compound & symmetry & case & method & remark & surface energy [J/m2] \\
\hline
Y$_{2}$Se$_{3}$ (10$\bar{1}$1) surface & R$\bar{3}$c & 8.8 Å film & DFT-LDA & doubtful: it includes the strain energy of another functional's geometry & 0.40 \\
AgCu$_{3}$ (001) surface & Imma & 22.1 Å film & mBEEF & doubtful: it includes the strain energy of another functional's geometry & 0.84 \\